the aqueous cleavage of the Hf-N bond of Hf(OH)3-NH2 (a cluster model of the oxidised surface of a nitride of Hf) by HF, 3 further explicit waters, etchant at 1 mol/L, a path on which the metal first binds the new group / DLPNO-CCSD(T)/CBS//B3LYP-D4 plus ωB97M-V/SMD solvation (remark: this method missed its lab check; the change with temperature is unreliable; the metal has fewer neighbors than in many solids, so may react far more easily than its film; the metal may hold too few waters; ωB97M-V's barriers on metals are below measured ones) / log10 of the Eyring rate per bond in s⁻¹ (80 °C, 1 mol/L of etchant) 4.0
single Sn atom on freestanding 1H-MoS2 monolayer with an S divacancy formed by removing the top and bottom S atoms of one column, saddle-point geometry for through-sheet diffusion / r2SCAN+rVV10 (remark: the spin state depends on the k-mesh; the top is a crossing of two electronic states) / Hirshfeld moment of Sn 0.03 μB / net spin moment 0 μB
gas-phase dissociative ionization e⁻ + GeMe2F → GeMeF + CH3⁺ + 2 e⁻ / B2GP-PLYP-D3(BJ)//ωB97X-D3(BJ) (remark: not checked against measurements) / thermochemical threshold energy at 0 K 11.40 eV
alpha-Al2O3 in R-3c, Y on Al's site next to interstitial H, charge -1, C3 symmetry, local vibrational mode: the highest of 2, an asymmetric Al-H-Y stretch / PBEsol at r2SCAN's lattice (remark: rough, as the stretch pulls hard on its neighbours) / harmonic wavenumber 2409 cm-1
Si dangling bond backed by two O and one Si near the SiO2/Si(001) interface (model 2), 0.9 Å into the amorphous SiO2 from interface 1, total charge 0, reaction: Si• + H2 → Si-H + H / RPBE (remark: one path at one site in one model; the same calculation in HSE06 missed its lab check) / forward barrier 1.04 eV
(2×2)-O/Ru(0001) (0.25 ML, hcp hollow), C atom (bonded to 3 H and C) of intact adsorbed MeCHO, areal coverage of 0.99 per square nanometer / r2SCAN ΔSCF on r2SCAN+rVV10 geometries (remark: not checked against measurements) / initial-state part of the C 1s shift (relative to C bonded to 3 H and C in gaseous MeCHO, after adding the adsorbate-free surface's work function) 1.45 eV
dissociative electron attachment to gas-phase BCl2Br yielding Cl⁻ and BClBr / ωB97M-V//ωB97X-D3(BJ) (remark: not checked against measurements) / thermochemical threshold energy at 0 K 1.56 eV
Sc,Ta-codoped polar orthorhombic Hf0.5Zr0.5O2 (Pca2₁) with 12.5% Sc and 12.5% Ta on the cation sites, zero stress, one Hf12Zr12Sc4Ta4O64 special quasirandom structure (SQS) / DFT-LDA (remark: not checked against measurements) / mean optical permittivity 5.44
B3-type GaN with cation-site occupancies of 25% Zn and 25% Hf, zero stress, one Ga24Zn12Hf12N48 special quasirandom structure (SQS) / DFT-LDA (remark: not checked against measurements) / energy relative to the wurtzite phase 24.8 meV per formula unit
Si2Cl6 on dehydrated amorphous SiO2 with strained, exposed Si and 1.4 free OH/nm², molecular adsorption, coverage 0.69 nm⁻² / rev-vdW-DF2//r2SCAN+rVV10 (remark: the same calculation in r2SCAN+rVV10 missed its lab check; one small patch, and a learned potential made the glass; the surface is metastable, as it has a lower form; at best metastable, as a reacted form is lower in r2SCAN+rVV10) / adsorption energy (negative if bound) -0.66 eV
amorphous indium gallium zinc oxide with an atomic ratio of In:Ga:Zn = 1:3:2, In atom (with a share of the trapped electrons; neighbours O at 2.07, 2.18, 2.26 and 2.29 Å; nearest metal Ga at 2.70 Å; 1.71 Å from the defect) at an O vacancy (charge 0; the missing O was bonded to 2 In and 1 Ga; nearest metals Ga at 1.6 Å, In at 1.7 Å, In at 2.2 Å, Zn at 2.7 Å and Ga at 2.7 Å) / r2SCAN ΔSCF (remark: not checked against measurements; a learned potential made the glass) / core-level In 3d binding-energy shift (relative to its element's mean in the defect-free film) 0.07 eV
amorphous indium gallium zinc oxide with an atomic ratio of In:Ga:Zn = 1:3:6, random atom, defect-free / HSE06 ΔSCF on r2SCAN geometries (remark: not checked against measurements; a learned potential made the glass) / core-level In 3d binding-energy shift (relative to its element's mean in the defect-free film, highest of 8 sites) 0.42 eV / scatter (1σ) of the core-level In 3d binding-energy shift (over 8 sites) 0.22 eV / core-level In 3d binding-energy shift (relative to its element's mean in the defect-free film, mean over the 3 sites where it's bonded to 5 O) 0.13 eV / core-level In 3d binding-energy shift (relative to its element's mean in the defect-free film, mean over the 5 sites where it's bonded to 6 O) 0.07 eV / core-level O 1s binding-energy shift (relative to its element's mean in the defect-free film, mean over 32 sites) -0.01 eV / core-level O 1s binding-energy shift (relative to its element's mean in the defect-free film, lowest of 32 sites) -0.98 eV